Computed values

| Compound | Symmetry | Method | Density of states within about 0.2 eV of the Fermi energy [states/eV per atom] |
|---|---|---|---|
| ordered PtSe1.5Te0.5 | P3m1, no. 156 | LDA | 0.556 |